{"compound": "AuK₄Br₂Cl", "space_group": "P2/m, no. 10", "method": "LDA", "formation energy [eV per atom]": -1.61}
{"compound": "Mg₃Ni₂Sr", "space_group": "P6/mmm, no. 191", "method": "r²SCAN", "bulk modulus [GPa]": 53}
{"compound": "RuPt", "space_group": "P4/nmm", "method": "BEEF-vdW", "remark": "doubtful: it includes the strain energy of another functional's geometry", "formation energy [eV per atom]": -0.01}
{"compound": "Ru5Rh2Al7", "space_group": "P2/m", "system": "Fe substituting for Rh, 1 in 4", "method": "r2SCAN+rVV10", "remark": "doubtful: it includes the strain energy of another functional's geometry", "substitution energy E_sub [eV]": 1.55}
{"compound": "Zn₃CdMg₂S₆", "space_group": "Cm, no. 8", "system": "neutral S monovacancy (next to 1 Cd, 1 Mg and 2 Zn), 48-atom cell", "method": "r²SCAN", "mean outward NN displacement Δr around the defect [angstrom]": -0.174, "maximum host-atom displacement Δr_max [angstrom]": 0.883}
{"compound": "Fe₉Se₇S", "space_group": "F-43m, no. 216", "method": "PBEsol", "remark": "doubtful", "mass per unit volume [g/cc]": 6.745, "average nearest-neighbour interatomic distance [angstrom]": 2.288, "a-axis length [angstrom]": 10.23, "average distance d_avg from Se to the 4 nearest atoms [angstrom]": 2.336, "average distance d_avg from S to the 4 nearest atoms [angstrom]": 2.210}
{"compound": "Ni₅Fe", "space_group": "P4/mmm, no. 123", "method": "PET-OMat-S (machine-learned potential)", "wavenumber of the lowest-lying optical phonon at the Brillouin zone centre (negative if imaginary) [cm^-1]": 108.3}
{"compound": "Nb2Co7", "system": "(001) film, about 12 Å thick", "method": "HSE06", "computed VBM–CBM gap [eV]": 0.00}
{"compound": "Al₄GaBP₆", "space_group": "P1, no. 1", "method": "HSE06", "computed largest energy gap near the Fermi level [eV]": 1.823, "computed occupied-unoccupied gap [eV]": 1.823}
{"compound": "FePSe", "space_group": "P21/c", "system": "(001) surface, 5.3 Å film", "method": "r²SCAN", "average nearest-neighbour interatomic distance [angstrom]": 2.186, "separation of the film's two opposite outermost atomic planes [angstrom]": 3.642, "min. internuclear distance [angstrom]": 2.108}
{"compound": "BiIrTi₆", "space_group": "Pm-3, no. 200", "system": "Co at the Ir position, 1 in 4", "method": "N12", "remark": "doubtful: it includes the strain energy of another functional's geometry", "substitution energy E_sub [eV]": 1.89}
{"compound": "ordered ZnS₀.₃₇₅Se₀.₃₇₅Te₀.₂₅", "space_group": "P3m1, no. 156", "system": "Bi at the Te position (site 1 of 2), 1 in 6", "method": "r2SCAN+D3(BJ)-ATM", "substitution energy E_sub [eV]": 1.96}